Calculated properties

HZO [P2_1], N_O defect, site at 0.43 0.14 0.37, multiplicity 2, Wyckoff letter a | r2SCAN with HSE06 band edges (remark: further charges may be stable) | luminescence band width at room temperature for capture of an electron by the defect with charge 0: 0.64 eV